Calculated properties

[DFT-PBEsol] wurtzite AlSb: formation enthalpy = -0.11 eV/atom; vs observed: AlSb (F-43m): formation enthalpy -50.4 kJ/mol (298 K)
[r2SCAN+D3(BJ)-ATM] TiTaRuAl3 in Amm2: formation enthalpy = -0.41 eV/atom
[DFT (LDA)] orthorhombic Au1 Sn2 in #58 (remark: doubtful: it includes the strain energy of another functional's geometry): formation enthalpy = -0.17 eV/atom; vs observed: Au1 Sn2 (ε, Pbca): formation enthalpy -42.43 kJ/mol (273 K)
[DFT-r2SCAN] half-Heusler MgPtSb: formation enthalpy = -0.78 eV/atom
[DFT-r2SCAN] MgRhPdZn in F-43m: formation enthalpy = -0.60 eV/atom
[BLYP] BaCa2S3 in Immm: formation enthalpy = -2.33 eV/atom
[RPA@r2SCAN] Na2HfF6 in P-62m: formation enthalpy = -3.55 eV/atom
[RPA@PBEsol] cubic Co2 Mn1 Pb1 in #225 (remark: doubtful: it includes the strain energy of another functional's geometry): formation enthalpy = 0.16 eV/atom
[SCAN+rVV10] orthorhombic Pd1 V3 in #65 (remark: doubtful: it includes the strain energy of another functional's geometry): formation enthalpy = -0.14 eV/atom
[DFT-HSE06] tetragonal Ga1 Nb1 O4 in #82 (remark: doubtful: it includes the strain energy of another functional's geometry): formation enthalpy = -2.45 eV/atom
[r2SCAN+SOC] orthorhombic Al2 Ga2 Lu1 Ti2 in #44: formation enthalpy = -0.53 eV/atom
[PET-OMAD-S (machine-learned potential)] tetragonal Cu1 Ga2 Rh4 Y1 in #123: formation enthalpy = -0.60 eV/atom
[DFT-HSE06] tetragonal Al1 Pd2 Sc1 Sr1 in #119: formation enthalpy = -0.81 eV/atom
[optB88-vdW] RbKSe in Pnma (remark: doubtful: it includes the strain energy of another functional's geometry): formation enthalpy = -1.22 eV/atom
[DFT (LDA)] rhombohedral Be1 Cd1 Te4 Zn2 in #160 (remark: doubtful: it includes the strain energy of another functional's geometry): formation enthalpy = -0.31 eV/atom
[DFT-HSE06] Hf2RhCu in P4/mmm (remark: doubtful: it includes the strain energy of another functional's geometry): formation enthalpy = -0.53 eV/atom
[DFT-r2SCAN] tetragonal Ni1 Ru2 Ti1 in #123: formation enthalpy = -0.31 eV/atom
[r2SCAN+D3(BJ)] tetragonal La1 N1 Ru2 Si2 in #139: formation enthalpy = -1.05 eV/atom
[DFT-PBEsol] chalcopyrite ZnSiN2: formation enthalpy = -0.90 eV/atom
[DFT-r2SCAN] tetragonal Cu2 In1 Mg1 Zr8 in #139: formation enthalpy = -0.16 eV/atom
[DFT-PBEsol] tetragonal Li2 Na1 Rb1 S2 in #99: formation enthalpy = -1.20 eV/atom
[DFT (LDA)] BaCa3Al8 in P3m1 (remark: doubtful: it includes the strain energy of another functional's geometry): formation enthalpy = -0.31 eV/atom
[DFT-HSE06] tetragonal Ag4 Mg1 P2 in #136: formation enthalpy = -0.06 eV/atom
[DFT-r2SCAN] monoclinic C2 Si2 Ta3 V1 in #6: formation enthalpy = -0.49 eV/atom